DFT results

Crystal & Space group & Case & Functional & Remark & Result & experimental value \\
\hline
Ga₂PAs & Pmn2₁, No. 31 & - & DFT (r2SCAN) & - & calculated density 4.752 g/cc; average nearest-neighbor distance 2.380 Å; length of lattice vector a 3.930 Å; cell parameter along the b axis 7.865 Å; c lattice constant 5.547 Å; mean bond length between the Ga site and its 4 nearest neighbours 2.406 Å & - \\
PtHfSi₂ & Pmma, No. 51 & - & revPBE & doubtful: it includes the strain energy of another functional's geometry & E_form -0.58 eV per atom & - \\
In₃TeSeS & Cm, No. 8 & - & DFT (LDA) & - & computed Eg (direct) 0.364 eV & - \\
KFeSe2 & C2/c & -1.5% biaxial strain in the (001) plane & DFT (LDA) & - & total magnetic moment per atom 0.00 μB per atom & - \\
In3Al2NSb4 & R3m & - & PET-MAD-S 1.6 (machine-learned potential) & - & cell volume per atom 28.7 Å3/atom & - \\
AgRb₂PO₄ & P2₁/m, No. 11 & under 3 GPa & DFT-PBEsol & - & maximum first-shell bond length around phosphorus 1.565 Å; relative change in volume ΔV/V0 -5.482 % & - \\
Hf2Ti3NbN6 & C2/m & +2% biaxial strain in the (001) plane & PET-MAD-S 1.6 (machine-learned potential) & - & strain energy Es 13.02 meV per atom; average in-plane normal stress (+ tensile, − compressive) 9.542 GPa & - \\
AlVO₄ (aluminum vanadate) & P4̄2₁m, No. 113 & - & PBE0 & - & computed band-gap energy 2.79 eV & - \\
Bi₂CuMgSr & P3m1, No. 156 & - & DFT-PBE & - & lowest zone-center optical phonon frequency (negative if imaginary) 42.27 cm-1 & - \\
ScAuGa & P63mc & - & PET-MAD-S 1.6 (machine-learned potential) & - & E_form -0.81 eV per atom & - \\
MnCoSn & P63/mmc & - & DFT-PBEsol & - & cell volume per atom 14.0 Å3/atom & - \\
wurtzite magnesium telluride & - & +1% equibiaxial strain in (0001) & PBE0@PBE & - & computed band-gap energy 3.70 eV & unstrained MgTe (β, wurtzite, P63mc): band gap 3.49 eV (direct) \\